{"compound": "HfZrO4", "space_group": "Pc", "system": "Co on Hf's site, polar orthorhombic phase, Hf and Zr in alternate (001) planes, charge +1, spin 1, about C1 symmetry, nucleus: O with 1 Co at 1.89 Å, 1 Zr at 2.48 Å and 1 Hf at 2.55 Å, 1.89 Å from the atom with the most spin", "method": "hybrid DFT (HSE06)", "remark": "a lower, rearranged state exists; the ground state is unsure", "integrated p spin density inside the atomic PAW sphere [electrons]": 0.705}